DFT results

LAK gives Au3 Hf1 (Pmmn, No. 59) a volume of 19 Å³ per atom.